According to r²SCAN+rVV10, Mo2VReS8 (P-6m2) (remark: doubtful: it includes the strain energy of another functional's geometry) has an energy of formation of -0.92 eV/atom.

According to PBE, Na2GeO3 (No. 36) (+2.25% biaxial strain in the (001) plane, other dimensions held) has a mean electron mass of 0.43 m_e.

At the HSEsol level, a 2D sheet of magnesium aluminum hydride (MgAl2H8) shows a theoretical smallest direct gap of 5.919 eV.

At the MACE-MPA-0 (machine-learned potential) level, NaLiTaNbO6 (R3) shows a volume of 11.8 Å³/atom.